DFT results

When $\mathrm{Si_{Ga}}$ in monoclinic gallium sesquioxide (4i lattice site, nearest-neighbour shell of 4 O atoms, mean separation 1.85 Å) is calculated with r²SCAN, the shortest Si–O separation, defect charge +1 is 1.65 angstrom and the Si off-site displacement, q = +1 is 0.02 angstrom.
We ran DD-RSH-CAM on interstitial Si in ceria (CeO2) [Fm-3m] (remark: this charge state isn't settled) and found that its shortest Si–O separation, defect charge +4 is 1.63 angstrom, its shortest Si–O separation, defect charge +3 is 1.63 angstrom and its shortest Si–O separation, defect charge +2 is 1.60 angstrom.
When $\mathrm{Si_{O}}$ in monoclinic hafnium(IV) oxide (4e Wyckoff site with mixed coordination by hafnium (3) and oxygen (1), ⟨d⟩ = 2.19 Å over all neighbours) is calculated with HSE, the shortest Si–O separation, defect charge +6 is 1.65 angstrom, the Si off-site displacement, q = +6 is 1.87 angstrom, the shortest Si–O separation, defect charge +4 is 1.66 angstrom, the Si off-site displacement, q = +4 is 1.37 angstrom, the shortest Si–O separation, defect charge +2 is 1.72 angstrom and the Si off-site displacement, q = +2 is 1.36 angstrom.
When $\mathrm{Si_{Hf}}$ in triclinic hafnium zirconate [P$\bar{1}$] (alloy with ordered site occupancies) is calculated with HSE, the shortest Si–O separation, defect charge +4 is 1.67 angstrom, the Si off-site displacement, q = +4 is 0.58 angstrom, the shortest Si–O separation, defect charge +2 is 1.64 angstrom, the Si off-site displacement, q = +2 is 0.64 angstrom, the shortest Si–O separation, defect charge 0 is 1.64 angstrom and the Si off-site displacement, q = 0 is 0.54 angstrom.
When $\mathrm{Si_{i}}$ in ferroelectric lithium metaniobate [R3c] is calculated with DD-RSH-CAM (remark: this charge state isn't settled), the shortest Si–O separation, defect charge +2 is 1.64 angstrom and the shortest Si–O separation, defect charge 0 is 1.62 angstrom.
When $\mathrm{Si_{i}}$ in YAG (yttrium aluminium garnet) [Ia$\bar{3}$d] is calculated with r²SCAN, the shortest Si–O separation, defect charge +4 is 1.59 angstrom, the shortest Si–O separation, defect charge +2 is 1.65 angstrom and the shortest Si–O separation, defect charge 0 is 1.70 angstrom.
When $\mathrm{Si_{i}}$ in polar orthorhombic zirconium(IV) oxide is calculated with r²SCAN, the shortest Si–O separation, defect charge +4 is 1.75 angstrom, the shortest Si–O separation, defect charge +2 is 1.72 angstrom and the shortest Si–O separation, defect charge 0 is 1.71 angstrom.
We ran HSE on $\mathrm{Si_{O}}$ in alpha-tin(II) oxide [P4/nmm] and found that its shortest Si–O separation, defect charge 0 is 1.76 angstrom, its Si off-site displacement, q = 0 is 0.81 angstrom, its shortest Si–Sn separation, defect charge -2 is 2.55 angstrom and its Si off-site displacement, q = -2 is 0.08 angstrom.
When $\mathrm{Si_{i}}$ in cubic dysprosium sesquioxide [Ia$\bar{3}$] is calculated with DD-RSH-CAM, the shortest Si–O separation, defect charge +4 is 1.61 angstrom, the shortest Si–O separation, defect charge +2 is 1.68 angstrom and the shortest Si–O separation, defect charge 0 is 1.69 angstrom.
When Si on O's site in hexagonal La2O3 [P-3m1] (on the 2d site with 4 La + 3 O neighbours at a mean 2.60 Å) is calculated with DD-RSH-CAM, the shortest Si–O separation, defect charge 0 is 1.77 angstrom, the Si off-site displacement, q = 0 is 1.21 angstrom, the shortest Si–La separation, defect charge -2 is 2.70 angstrom and the Si off-site displacement, q = -2 is 0.41 angstrom.
We ran r²SCAN on $\mathrm{Si_{O}}$ in rhombohedral IGZO [R3m] (at the 3a Wyckoff position with 1 Zn + 3 In neighbours, average distance 2.13 Å) and found that its shortest Si–O separation, defect charge +6 is 1.62 angstrom, its Si off-site displacement, q = +6 is 2.36 angstrom, its shortest Si–O separation, defect charge +4 is 1.62 angstrom and its Si off-site displacement, q = +4 is 3.10 angstrom.
When interstitial Si in Cu2O [Pn-3m] is calculated with r²SCAN, the shortest Si–O separation, defect charge +2 is 1.71 angstrom, the shortest Si–O separation, defect charge +1 is 1.72 angstrom, the shortest Si–O separation, defect charge 0 is 1.67 angstrom and the shortest Si–O separation, defect charge -1 is 1.68 angstrom.
When interstitial Si in tetragonal BaTiO3 [P4mm] is calculated with HSE (remark: the perfect host is probably unstable at 0 K), the shortest Si–O separation, defect charge +4 is 1.67 angstrom.
We ran r²SCAN on Si on O's site in α-quartz GeO2 [P3121] (remark: this charge state isn't settled) and found that its shortest Si–O separation, defect charge +1 is 1.60 angstrom, its Si off-site displacement, q = +1 is 2.44 angstrom, its shortest Si–O separation, defect charge 0 is 1.62 angstrom and its Si off-site displacement, q = 0 is 2.34 angstrom.